| Formula | Symmetry | Case | Method | Remark | Result |
|---|---|---|---|---|---|
| (010) HgS₄Zn₃ surface | Cm, monoclinic | 3.9 Å film | HSE06@PBE | - | ionization energy 6.98 eV |
| 2H-cuprous aluminate | - | Sn_Al center, 1 in 8 | DFT-PBE | - | lattice constant a 2.945 Å; lattice constant c 11.56 Å; mean distance from the doped site to its 6 nearest neighbours 2.097 Å; change in volume per atom 5.795 % |
| Al2TeSe | R3m | sheet, 2 layers | r²SCAN+rVV10 | doubtful | ionization energy 5.34 eV |
| Hf₃Mo₂N₆Zr | R3, rhombohedral | - | DFT-PBEsol | - | density of states within about 0.4 eV of the Fermi level 0.427 states/eV per atom |